{"formula": "orthorhombic NbTi2N3", "sg": "Immm", "xc": "PET-OMat-S (machine-learned potential)", "softest optical mode frequency at q = 0 (negative if unstable) [cm-1]": 91.63}
{"formula": "hexagonal NbTaSc2N4", "sg": "P-6m2", "xc": "PBE", "softest optical mode frequency at q = 0 (negative if unstable) [cm-1]": 115.1}